First-principles data

In2CdSiO6 [R3, No. 146], +3% axial strain in the [0001] direction / PBEsol / calculated minimum direct band gap: 1.225 eV
rock-salt SrO, +3% biaxial (110) strain at constant perpendicular cell length / r2SCAN / calculated minimum direct band gap: 3.864 eV [experiment: unstrained SrO (NaCl structure, Fm-3m): smallest direct gap = 5.79 eV (2 K, at X)]
Pb2Zn2KRb3 [Pm, No. 6], (001) in-plane biaxial strain of -0.75% / vdW-DF3-opt2 (remark: doubtful: the gap is so narrow that the bands may be crossed or inverted) / calculated minimum direct band gap: 0.284 eV
C9H9NO2 [P-1, No. 2], (001) in-plane biaxial strain of +2.4% / DD-RSH-CAM / calculated minimum direct band gap: 5.820 eV
Nb2PbO2F8 [P-1, No. 2] / HSE06 / calculated minimum direct band gap: 5.569 eV
Zn5OTe4 [I-4] / GW (G0W0@r2SCAN) / calculated minimum direct band gap: 1.625 eV / 50th-percentile optical transition energy: 5.303 eV
Hg3MgSe2Te2 [Cmm2, No. 35] / r2SCAN0 / calculated minimum direct band gap: 1.471 eV / 50th-percentile optical transition energy: 4.954 eV
TiNiPb [F-43m], on the lattice of TiPtPb / LDA (VWN) / calculated minimum direct band gap: 0.907 eV